Within DFT (r2SCAN), orthorhombic PtPdEu in Imma, no. 74 is found to have a lightness (L*) of 81, an a* of -2, a b* coordinate in CIELAB colour space of 4 and a CIELAB chroma of 4. trigonal zinc tetracyanoborate (ZnB₂C₈N₈) in P-3m1, no. 164 was studied in r²SCAN+rVV10, where its CBM effective mass equals 1.90 m0. Within r²SCAN+rVV10, monoclinic YKGeS₄ in P2₁, no. 4 is found to have a bulk/shear modulus ratio of 1.68, a v_l of 4.11 km s⁻¹, a transverse elastic wave velocity v_t of 2.37 km s⁻¹, an average speed of sound of 2.63 km s⁻¹, a T_Debye of 268 K and a minimum lattice contribution to the thermal conductivity of 0.58 W/m-K. cubic Al₇Ga₆Y₄ in Im-3m, no. 229 was studied in DFT (r2SCAN), where its interband part of Im ε(ω) at a photon energy of 0.5 eV equals 127, its interband part of Im ε(ω) at a photon energy of 0.75 eV equals 48, its interband part of Im ε(ω) at a photon energy of 1 eV equals 46, its interband part of Im ε(ω) at a photon energy of 1.25 eV equals 46, its interband part of Im ε(ω) at a photon energy of 1.5 eV equals 45 and its interband part of Im ε(ω) at a photon energy of 2 eV equals 32.